compound & functional & result \\
\hline
rhombohedral Y$_{2}$C(10$\bar{1}$4)/orthorhombic AlGaN$_{2}$(010) [wurtzite (10-10)] & r2SCAN+rVV10 & shortest distance across 2.04 Å; interface dipole -1.29 eV \\
tetragonal Si$_{3}$Ge(110) [diamond structure (100)]/SiO$_{2}$(001) (P4$_{3}$2$_{1}$2) & r2SCAN+rVV10 & shortest distance across 1.66 Å \\